Q: What does SevenNet-l3i5 (machine-learned potential) give for WPt2Te6 (space group No. 12)?
A: The bulk elastic modulus is 18 GPa.

Task: estimate the PBEsol result for Mn2PBr (space group No. 8) (uniaxial [100] strain of +2%).
Answer: magnetic moment 0.0 μB per atom

Task: estimate the PBE result for InAl3C3 (space group No. 187) (lattice fixed to that of InGa3C3).
Answer: density of states N(E) averaged over approximately E_F ± 0.2 eV 0.301 states/eV per atom

Task: estimate the PBEsol result for tantalum diarsenide (TaAs2) (space group No. 12) ((010) plane strained biaxially by +1.6%, remaining dimensions unchanged).
Answer: total energy per atom referenced to zero strain 10.29 meV atom⁻¹ and mean in-plane stress (negative in compression) 5.707 GPa

Task: estimate the PBE result for Ca2Mn2N (space group No. 123).
Answer: crystal density 3.531 g/cm3, average nearest-neighbor distance ⟨d_NN⟩ 2.391 Å, a 5.062 Å, cell length c 3.745 Å and average distance from the Ca site to its 2 nearest neighbors 2.531 Å

Task: estimate the PBE+D2 result for Ga2NAs (space group No. 160) (remark: doubtful: it includes the strain energy of another functional's geometry).
Answer: formation energy -0.1 eV per atom

Q: What does Stillinger-Weber (force field) give for HgZn2SeTe2 (space group No. 156) ((10-10) plane strained biaxially by +4.5%, remaining dimensions unchanged)?
A: The total energy per atom referenced to zero strain is 42.09 meV atom⁻¹ and the mean in-plane stress (negative in compression) is 4.980 GPa.

Task: estimate the PBEsol result for karrooite (magnesium dititanate) (space group No. 63) (+2.25% shear deformation between [010] and [001]).
Answer: average nearest-neighbor distance ⟨d_NN⟩ 1.884 Å, d_min(O–first shell) 1.805 Å and maximum first-shell bond length around oxygen 2.225 Å